Relaxed structures from a DFT study of the aqueous equilibrium [WO4]²⁻ + C2H5NO2 ⇌ [WO3(C2H3NO2)(H2O)]²⁻; ligand, in any protonation state: acetohydroxamate

They can include metastable forms and fragments. Learned potentials proposed many of the starting structures.

A dissolved species (2 C, 3 H, 1 N, 5 O and 1 W atoms, charge -2, singlet), relaxed in B3LYP-D4 in a continuum of water:
12
pbc="F F F"
W 1.327 -1.625 0.421
C -1.254 1.894 -0.227
C -0.583 0.556 -0.259
O 0.426 0.33 0.545
N -0.994 -0.372 -1.07
O -0.206 -1.527 -0.906
H -1.652 2.089 0.782
H -0.523 2.686 -0.455
H -2.076 1.94 -0.954
O 1.087 -1.815 2.174
O 1.543 -3.297 -0.159
O 2.903 -0.86 0.108

A dissolved species (2 C, 5 H, 1 N, 6 O and 1 W atoms, charge -2, singlet), relaxed in B3LYP-D4 in a continuum of water:
15
pbc="F F F"
W 1.506 -1.165 0.972
C -1.015 1.748 -1.44
C -0.398 0.758 -0.502
O 0.738 0.237 -0.726
N -1.058 0.416 0.592
O -0.54 -0.487 1.462
H -0.344 2.615 -1.541
H -2 2.087 -1.091
H -1.12 1.284 -2.433
O 2.893 -1.66 -0.029
O 2.078 0.4 1.651
O 0.32 -2.446 -0.178
O 1.534 -2.22 2.402
H -1.978 0.791 0.82
H -0.618 -2.358 0.042

A dissolved species (2 C, 5 H, 1 N, 6 O and 1 W atoms, charge -2, singlet), relaxed in B3LYP-D4 in a continuum of water:
15
pbc="F F F"
W -2.139 0.353 -0.503
C 1.733 -0.636 1.251
C 1.704 -0.836 -0.242
O 2.452 -1.657 -0.83
N 0.846 -0.081 -0.936
O 0.01 0.833 -0.363
H 2.458 -1.328 1.697
H 2.016 0.401 1.493
H 0.736 -0.81 1.684
O -1.908 0.191 -2.259
O -1.799 -1.198 0.292
O -1.954 2.096 0.456
O -3.908 0.512 -0.338
H 0.776 -0.195 -1.949
H -1.023 2.354 0.545

A dissolved species (2 C, 5 H, 1 N, 6 O and 1 W atoms, charge -2, singlet), relaxed in B3LYP-D4 in a continuum of water:
15
pbc="F F F"
W 0.709 -0.052 -1.855
C -1.865 -0.311 1.7
C -0.803 -0.494 0.662
O -0.801 0.304 -0.385
N 0.106 -1.411 0.794
O 0.986 -1.376 -0.292
H -1.812 0.708 2.118
H -1.751 -1.04 2.514
H -2.863 -0.429 1.246
O 1.988 1.313 0.021
O 2.39 -0.395 -2.352
O -0.282 -1.029 -2.954
O 0.422 1.638 -2.38
H 1.358 1.909 0.456
H 2.218 0.665 0.706

A dissolved species (2 C, 7 H, 1 N, 7 O and 1 W atoms, charge -2, singlet), relaxed in B3LYP-D4 in a continuum of water:
18
pbc="F F F"
W 0.295 -1.457 1.088
C -1.003 0.897 -2.139
C -1.099 1.722 -0.882
O -1.946 2.641 -0.74
N -0.231 1.441 0.093
O 0.7 0.448 0.019
H -1.707 1.286 -2.885
H -1.243 -0.155 -1.92
H 0.02 0.918 -2.543
O -1.432 -1.174 0.829
O 0.373 -3.08 1.769
O 0.148 -0.329 2.741
O 0.748 -2.117 -0.742
O 2.316 -1.149 1.4
H -0.294 1.946 0.979
H 1.015 -0.189 3.147
H 0.741 -1.394 -1.387
H 2.599 -0.253 1.172

A dissolved species (2 C, 5 H, 1 N, 6 O and 1 W atoms, charge -2, singlet), relaxed in B3LYP-D4 in a continuum of water:
15
pbc="F F F"
W 0.233 1.943 -0.317
C 0.44 -2.416 0.036
C -0.815 -1.823 0.623
O -1.877 -2.479 0.755
N -0.753 -0.546 1.018
O 0.38 0.215 0.93
H 0.246 -3.455 -0.259
H 0.769 -1.835 -0.839
H 1.258 -2.387 0.772
O -1.192 2.412 0.656
O 0.146 3.645 -1.354
O -0.037 0.858 -1.708
O 1.909 2.194 0.258
H -1.578 -0.092 1.417
H 0.87 3.767 -1.987

A dissolved species with 12 outer waters (2 C, 27 H, 1 N, 17 O and 1 W atoms, charge -2, singlet), relaxed in B3LYP-D4 in a continuum of water:
48
pbc="F F F"
W 0.795 -0.771 -0.39
C -2.364 2.318 -0.152
C -1.485 1.157 -0.487
O -0.337 1.021 0.117
N -1.858 0.297 -1.396
O -0.887 -0.694 -1.567
H -2.572 2.326 0.93
H -1.844 3.257 -0.399
H -3.308 2.269 -0.708
O 0.077 -1.71 0.935
O 1.489 -2.022 -1.436
O 2.218 0.014 0.411
O 4.712 -1.014 0.097
H 5.289 -0.377 0.543
H 3.802 -0.642 0.211
O 0.044 -4.392 -1.714
H 0.624 -3.608 -1.587
H -0.78 -3.991 -2.064
O 1.446 0.737 -2.149
H 1.889 1.528 -1.77
H 0.719 1.065 -2.731
O 0.895 0.123 4.73
H 1.476 0.117 5.506
H 1.405 0.612 4.03
O -4.075 -1.335 -1.074
H -4.836 -0.884 -0.68
H -3.405 -0.621 -1.242
O 2.897 2.489 -0.541
H 2.814 1.605 -0.109
H 2.255 3.027 -0.038
O 0.749 -2.406 3.512
H 0.797 -1.54 3.975
H 0.516 -2.172 2.585
O -0.699 1.507 -3.734
H -1.357 1.224 -3.064
H -0.821 2.466 -3.812
O -2.055 -2.821 -2.751
H -1.6 -2.031 -2.359
H -2.93 -2.801 -2.331
O -2.543 -2.704 0.909
H -1.636 -2.331 0.858
H -3.059 -2.229 0.223
O 0.8 3.228 1.244
H 0.136 3.905 1.442
H 0.303 2.466 0.855
O 2.263 1.379 2.763
H 1.766 2.161 2.444
H 2.277 0.797 1.962

A dissolved species with 12 outer waters (2 C, 27 H, 1 N, 17 O and 1 W atoms, charge -2, singlet), relaxed in B3LYP-D4 in a continuum of water:
48
pbc="F F F"
W 0.4 -0.998 0.272
C -3.138 1.577 -0.193
C -2.151 0.457 -0.174
O -0.997 0.624 0.42
N -2.412 -0.683 -0.737
O -1.326 -1.555 -0.594
H -3.388 1.871 0.838
H -2.693 2.453 -0.691
H -4.054 1.283 -0.721
O 0.733 -0.739 2.018
O 0.957 -2.662 0
O 1.502 0 -0.703
O -0.358 4.026 -1.413
H -0.232 3.759 -0.468
H -1.312 4.17 -1.505
O 0.097 3.016 1.104
H 1.053 2.8 0.973
H -0.36 2.177 0.855
O -3.361 -0.862 -3.331
H -3.122 -0.819 -2.367
H -2.655 -0.329 -3.767
O -3.075 -3.475 -4.082
H -3.816 -3.66 -4.678
H -3.19 -2.524 -3.825
O 0.42 1.664 -2.673
H 0.119 2.486 -2.22
H 0.766 1.079 -1.963
O -0.257 1.374 3.568
H -0.153 2.098 2.924
H 0.044 0.586 3.062
O 1.597 -4.787 1.519
H 0.792 -5.295 1.706
H 1.308 -4.066 0.901
O 2.691 2.179 0.557
H 2.324 1.445 0.013
H 2.961 1.716 1.385
O 3.047 0.65 2.832
H 2.218 0.183 2.588
H 3.711 -0.075 2.871
O -1.296 0.591 -4.485
H -0.694 0.988 -3.802
H -1.595 1.34 -5.021
O 2.073 -2.756 3.381
H 1.556 -2.046 2.933
H 1.923 -3.549 2.818
O 4.56 -1.714 2.96
H 3.701 -2.177 3.146
H 5.082 -1.821 3.769

A dissolved species with 12 outer waters (2 C, 29 H, 1 N, 18 O and 1 W atoms, charge -2, singlet), relaxed in B3LYP-D4 in a continuum of water:
51
pbc="F F F"
W -0.716 -0.197 -1.204
C -2.876 -0.586 2.624
C -1.944 -0.711 1.464
O -2.085 0.097 0.44
N -0.986 -1.591 1.474
O -0.237 -1.514 0.302
H -2.801 0.427 3.051
H -2.64 -1.326 3.4
H -3.914 -0.728 2.285
O 0.587 1.211 0.386
O 0.892 -0.477 -1.935
O -1.772 -1.302 -2.118
O -1.219 1.412 -1.781
H -0.039 1.843 0.805
H 0.943 0.671 1.14
O 1.151 -3.762 0.215
H 0.769 -4.152 1.027
H 0.684 -2.883 0.178
O 3.446 -0.456 -0.995
H 2.53 -0.526 -1.363
H 3.513 0.492 -0.765
O -0.894 -3.997 -1.972
H -0.211 -4.017 -1.275
H -1.188 -3.06 -2.006
O 1.453 -0.299 2.514
H 2.099 -0.931 2.108
H 0.616 -0.801 2.535
O 1.349 5.228 -1.53
H 1.101 6.127 -1.791
H 0.487 4.773 -1.354
O 2.894 2.305 -0.606
H 2.037 2.031 -0.197
H 3.184 3.088 -0.117
O -1.044 3.984 -1.052
H -1.086 3.057 -1.407
H -1.214 3.841 -0.101
O 3.191 -2.018 1.244
H 2.587 -2.724 0.927
H 3.342 -1.456 0.442
O -4.038 -0.352 -3.31
H -3.222 -0.711 -2.882
H -4.551 -1.138 -3.548
O -0.365 -4.016 2.668
H 0.199 -3.845 3.437
H -0.632 -3.112 2.342
O -1.568 2.673 1.397
H -1.997 1.841 1.097
H -1.691 2.697 2.357
O 1.968 1.774 -3.235
H 1.542 0.958 -2.888
H 2.364 2.156 -2.426

A dissolved species with 12 outer waters (2 C, 29 H, 1 N, 18 O and 1 W atoms, charge -2, singlet), relaxed in B3LYP-D4 in a continuum of water:
51
pbc="F F F"
W 0.077 -0.385 -1.25
C -2.997 -1.942 1.486
C -1.754 -1.656 0.708
O -1.794 -0.775 -0.263
N -0.638 -2.264 0.985
O 0.388 -1.829 0.157
H -3.35 -1.019 1.974
H -2.813 -2.708 2.25
H -3.793 -2.285 0.807
O 0.285 0.872 0.751
O 1.853 -0.073 -1.342
O -0.21 -1.489 -2.604
O -0.688 1.134 -1.837
H -0.385 1.536 1.036
H 0.718 0.491 1.554
O -1.978 5.019 -2.211
H -2.423 5.491 -1.491
H -1.162 4.644 -1.802
O 0.054 3.58 -1.081
H 1.023 3.456 -0.984
H -0.244 2.679 -1.385
O 2.693 2.537 -0.999
H 2.403 1.598 -1.112
H 3.1 2.56 -0.12
O 3.123 -3.391 1.472
H 3.849 -3.755 2
H 2.378 -3.272 2.109
O -3.524 1.396 0.027
H -3.492 1.795 -0.873
H -2.969 0.588 -0.062
O -1.162 -3.973 -1.75
H -0.82 -3.113 -2.086
H -1.123 -3.872 -0.786
O 3.489 -1.693 -2.797
H 4.28 -1.767 -2.243
H 2.884 -1.108 -2.276
O 1.773 -0.134 2.808
H 2.49 -0.29 2.147
H 1.467 -1.037 3.04
O -2.996 2.382 -2.535
H -2.148 1.897 -2.368
H -2.743 3.328 -2.455
O 3.554 -0.722 0.758
H 2.953 -0.517 0.004
H 3.449 -1.687 0.92
O -1.505 2.902 1.204
H -2.275 2.437 0.794
H -1.028 3.316 0.453
O 0.941 -2.814 3.073
H 0.583 -3.337 3.806
H 0.207 -2.731 2.39
